[r²SCAN] amorphous InGaZnO4, O atom (bonded to 2 In, 1 Ga and 1 Zn; 3.74 Å from the defect) at an O vacancy (charge +2; the missing O was bonded to 1 In, 1 Ga and 2 Zn; nearest metals Ga at 2.0 Å, Zn at 2.1 Å, Zn at 2.2 Å, In at 2.4 Å and Ga at 3.5 Å) (remark: not checked against measurements; a learned potential made the glass; without the cell's charged background, about 0.2 eV higher per unit of positive charge; with the core hole its sign may differ): O 1s XPS binding energy shift (initial-state approximation) referenced to the mean of all O sites in the defect-free film = 0.42 eV, initial-state O 1s core-level shift (CLS) from the same atom's binding energy in the pristine structure = 0.41 eV